Simulation summary

With r2SCAN, we obtain for Hf0.5Zr0.5O2 in the polar orthorhombic Pca2_1 structure with Gd replacing 12.5% and Si replacing 6.25% of the cations, charge-balanced by vacancies on 3.12% of the O sites (no applied stress, random alloy modelled by one Hf13Zr13Gd4Si2O62 SQS, single-domain, axis convention: 1 the longest axis, 3 parallel to P on the fluorite-referenced branch) (remark: not checked against measurements; a more distorted form of the stress-free polar phase is lower) an elastic stiffness C44 of 63 GPa, an elastic stiffness C55 of 58 GPa and an elastic stiffness C66 of 90 GPa.